## Li2CrO3 (001) (space group C2/c), 9.3 Å slab
PBE results
specific surface energy: 1.18 J/m2